Calculated properties

According to r2SCAN+D3(BJ), a sheet of HfPt4S4Se6 (space group C2/m) (1 layer) has a formation energy per atom of -0.6 eV/atom.
At the optB86b-vdW level, Bi1 Sn4 Te5 (space group I4/m, No. 87) (remark: doubtful: it includes the strain energy of another functional's geometry) shows a formation energy per atom of -0.3 eV/atom.
According to PBEsol, Cr substituting for Nb in Hf1 Mo1 Nb2 (space group P4/mmm, No. 123) (substituted fraction x = 1/16) has a substitution energy of 0.6 eV.
According to PBEsol, the (101) surface of Ta5Rh4Pt (space group P4/mmm) (5.6 Å film) has a workfunction of 4.4 eV.
At the HSE06 level, Mo1 Re1 S8 W2 (space group Imm2, No. 44) shows a density of electronic states g(E) within roughly 0.4 eV on either side of the Fermi level of 0.183 states/eV per atom.
According to PBEsol, Al1 C2 Cr4 Ge1 (space group P-6m2, No. 187) has a lowest zone-center optical phonon frequency (negative if imaginary) of 90.66 cm⁻¹.
According to MACE-MPA-0 (machine-learned potential), Ge1 Ti3 (space group Cmcm, No. 63) has a modulus of rigidity (Hill average) of 53.36 GPa, a Young's modulus E in the Hill approximation of 141.9 GPa, a Poisson's ratio (Hill) of 0.330, a polycrystalline P-wave velocity of 6.110 km/s, a polycrystalline transverse sound velocity of 3.080 km/s and an elastic-constant Debye temperature T_D of 408.4 K.
According to GAM, Cd1 S4 Zn3(010) (space group Cm, No. 8) (7.7 Å thick) (remark: doubtful: it includes the strain energy of another functional's geometry) has a surface energy of 0.3 J/m2.
According to HSE06, At1 Ba1 Bi1 Sr1 (space group R3m, No. 160) has a volume per atom of 46 Å3/atom.
At the PBEsol level, alpha-UO3(10-10) (space group P-3m1, No. 164) (9.8 Å thick) shows a surface energy of 0.7 J/m2.
According to r²SCAN, a neutral H interstitial defect in Ca1 Pd6 Y1 (space group P-6m2, No. 187) (24-atom cell, chemical potentials of the pure elements) has a defect formation energy of -0.6 eV.
According to HSE06, neutral S on the Te site (next to 2 Mo and 1 W) in a sheet of Mo1 S2 Te2 W1 (36-atom supercell) (remark: doubtful) has an electron affinity χ of 3.2 eV.
According to HSE06, a neutral As-on-S antisite (next to 1 S) in a sheet of AsS2 (30-atom cell) has a theoretical largest eigenvalue gap in the neighborhood of the Fermi level of 1.855 eV and a theoretical energy of the lowest unoccupied state relative to the highest occupied state of 0.000 eV.
At the PBEsol level, a (0001)-oriented slab of Mo2 Ti3 (slab thickness ca. 9 Å, Miller indices {111} referred to the underlying cubic lattice) shows a density of electronic states g(E) within roughly 0.2 eV on either side of the Fermi level of 1.295 states/eV per atom.
At the r²SCAN level, P substituting for S (site 1 of 2) in Ag2 Al2 S3 Se1 (space group C2, No. 5) (substituted fraction x = 1/12) shows a theoretical largest eigenvalue gap in the neighborhood of the Fermi level of 1.648 eV and a theoretical energy of the lowest unoccupied state relative to the highest occupied state of 0.321 eV.
At the MACE-MPA-0 (machine-learned potential) level, Au2 Ga1 Sn2(110) (space group Cmc21, No. 36) (8.1 Å thick) shows a surface energy of 0.4 J/m2.
According to EV93, a free-standing 2D crystal of Cl1 Sc1 Se1 (space group Pmmn, No. 59) (2-layer slab) has a directionally averaged hole effective mass (harmonic mean) of 0.392 m_0.
According to r²SCAN, the neutral Zr vacancy in C2 Hf3 Te2 Zr1 (space group P3m1, No. 156) (32-atom supercell) has an avg. 1NN radial relaxation around the defect (+ outward, − inward) of 0.114 Å and a largest displacement of a host atom of 0.115 Å.
At the r2SCAN+SOC level, a neutral C interstitial defect in Bi1 Sc2 Te1 (space group R3m, No. 160) (28-atom cell, chemical potentials of the pure elements) (remark: doubtful: it includes the strain energy of another functional's geometry) shows a defect formation energy of 1.3 eV.
According to r2SCAN+D3(BJ)-ATM, Ba1 I2 O6(010) (space group C2/c, No. 15) (7.9 Å thick) has an ionization potential (IP) of 7.0 eV.
According to r²SCAN, C3 Si2 W1(100) (space group Imm2, No. 44) (7.6 Å thick) has a density of electronic states g(E) within roughly 0.2 eV on either side of the Fermi level of 0.260 states/eV per atom.
At the PET-OMAD-S (machine-learned potential) level, a neutral Al-on-Hf antisite in HfAlC2 (space group P4/mmm) (32-atom cell, from the pure elements) shows a defect formation energy of 3.0 eV.
At the PET-OMat-S (machine-learned potential) level, Co4 Ni1(010) (space group Immm, No. 71) (5.2 Å thick) shows a surface energy of 2.6 J/m2.
At the HSE06 level, Cd8 Hg2 S3 Se6 Te1 (space group Pm, No. 6) shows a theoretical VBM–CBM gap of 0.9 eV.